rVV10 gives NbSn2PtTe8 (P2/m) a density of states within about 0.4 eV of the Fermi energy of 0.652 states/eV per atom, a G_H of 13.62 GPa, a Young's modulus (Voigt–Reuss–Hill average) of 36.49 GPa and a ν_H of 0.340. rVV10 predicts that Al1 Co1 Ni1 Rh1 (Pmmm, No. 47) has a density of states within about 0.4 eV of the Fermi energy of 1.295 states/eV per atom, a spin polarization ratio near the Fermi energy of -45.12 % and a maximum local spin moment of 1.531 Bohr magnetons. DFT (LDA) gives titanium carbide (I4/mmm, No. 139) a density of states within about 0.4 eV of the Fermi energy of 0.167 states/eV per atom and a highest phonon frequency at q = 0 for the cell used in the calculation of 615.4 cm^-1. DFT (LDA) gives B2 YCu a density of states within about 0.4 eV of the Fermi energy of 0.705 states/eV per atom. DFT-PBEsol predicts that B7NAs6 (I-4m2) (on the lattice of B7NP6) has a density of states within about 0.4 eV of the Fermi energy of 0.023 states/eV per atom. BLYP gives Co6 Ga4 Mn1 V1 (C2/m, No. 12) a density of states within about 0.4 eV of the Fermi energy of 0.633 states/eV per atom, a spin polarization ratio near the Fermi energy of 28.72 % and a maximum local spin moment of 2.831 Bohr magnetons. optB86b-vdW predicts that Mo1 Pt4 (I4/m, No. 87) has a density of states within about 0.4 eV of the Fermi energy of 0.920 states/eV per atom. DFT (r2SCAN) gives Ag1 Ir2 Mg3 (P4/mmm, No. 123) a density of states within about 0.4 eV of the Fermi energy of 0.349 states/eV per atom. DFT-PBEsol predicts that Fe1 Ge4 Pd2 Ru1 Sr2 (C222, No. 21) has a density of states within about 0.4 eV of the Fermi energy of 0.558 states/eV per atom, a highest phonon frequency at q = 0 for the cell used in the calculation of 254.6 cm^-1 and a mixing energy relative to SrPdRuGe2 and SrPdFeGe2 in the I-4m2 structure of 0.412 meV/atom. r²SCAN+D3(BJ) predicts that Pt5 S3 Se5 Te2 (P3m1, No. 156) (-3% (0001) biaxial strain, out-of-plane dimension fixed) has a density of states within about 0.4 eV of the Fermi energy of 0.236 states/eV per atom and an average in-plane stress (σ_xx + σ_yy)/2 (tensile > 0) of -7.564 GPa. mBEEF predicts that β-NiMn has a density of states within about 0.4 eV of the Fermi energy of 0.462 states/eV per atom, a spin polarization ratio near the Fermi energy of -31.24 % and a maximum local spin moment of 3.878 Bohr magnetons. hybrid DFT (HSE06) gives Co1 Ru3 (P4/mmm, No. 123) a density of states within about 0.4 eV of the Fermi energy of 0.840 states/eV per atom. HISS gives Mg1 Pd1 Sc1 Zn1 (Imm2, No. 44) a density of states within about 0.4 eV of the Fermi energy of 0.438 states/eV per atom. DFT (LDA) predicts that Sb2 Se6 Sn3 (P-31m, No. 162) has a density of states within about 0.4 eV of the Fermi energy of 0.191 states/eV per atom, a G_H of 20.33 GPa, a Young's modulus (Voigt–Reuss–Hill average) of 53.06 GPa, a C11 of 58.96 GPa, a C12 of 30.87 GPa and a C13 of 36.58 GPa. DFT (r2SCAN) predicts that HfVO4 (I41md) has a density of states within about 0.4 eV of the Fermi energy of 0.244 states/eV per atom, a spin polarization ratio near the Fermi energy of 99.95 % and a maximum local spin moment of 0.900 Bohr magnetons. rev-vdW-DF2 gives C2 Ge3 La2 Si1 W4 (I4mm, No. 107) (under uniaxial strain of +0.8% in the [110] direction) a density of states within about 0.4 eV of the Fermi energy of 0.452 states/eV per atom.